Computed values

InAlSe3 (space group R3m) by a fit to the RPA's screening (on r2SCAN's bands) -> screening wave vector 1.20 Å⁻¹
cesium iron oxide CsFeO2 (space group P41212, #92) by r2SCAN -> ΔH_f -1.79 eV/atom
CsReO4 (space group I41/a) by r2SCANh -> theoretical smallest valence-to-conduction band separation at the same k-point 5.80 eV, theoretical band gap with SOC 5.77 eV, D_calc 4.97 g/cc, energy relative to competing phases -205 meV/atom; vs measured: CsReO4 (orthorhombic H0_4, Pnma): density = 4.99 g/cm³
sodium silver telluride Na3AgTe2 (space group R-3c, #167) by r2SCAN -> cell volume per atom 31.5 Å^3/atom
Sr2MnReO6 (space group P21/c) by r2SCAN -> site magnetic moment (max.) 4.01 Bohr magnetons, saturation magnetization 0.37 T, modulus of the electron spin polarization P(E_F) 72 %, lowest energy among non-FM spin configurations, referenced to FM 15 meV per magnetic atom; vs measured: saturation moment per atom = 0.28 μB (double perovskite, 4.2 K, at 5 T)
CaMnCoB6 (space group Imm2) by r2SCAN -> D_calc 4.51 g/cc, energy relative to competing phases 45 meV/atom, E_coh 5.64 eV/atom, total density of states (TDOS) at E_F 0.32 per eV per atom
Na7O2I3 (space group I4/mmm) by r2SCAN -> cell volume per atom 22.8 Å^3/atom
ZnMn2OF4 (space group Imm2), start: HSE06 by DFT (HSE06) -> HSE06 starting-point band gap for G0W0 3.65 eV